First-principles data

Task: estimate the MS1 result for CoFe3N4 (Pmm2, No. 25) (remark: doubtful: it includes the strain energy of another functional's geometry).
Answer: relative energy vs. Pc ordering -0.211 meV per atom